DFT (r2SCAN) run on RhSn4 (space group I41/acd) finished: ΔEf = -0.20 eV atom⁻¹
DFT (r2SCAN) run on ordered MgTe0.5Se0.5 (space group P-4m2) finished: cell volume per atom = 29.9 A^3/atom
PBEsol+DMFT at 600 K with a fixed double counting run on Zr6Rh7Al16 (space group Fm-3m) finished: spectral weight on magnetic ions normalised to the total at the poorer edge of the DMFT energy gap, assigned 0 if there is no gap or a broad band sets it = 0.00 %
r2SCAN+rVV10 run on ordered Hg0.75Cd0.25Te (space group P-43m) finished: magnetic moment per atom = 0.00 Bohr magnetons per atom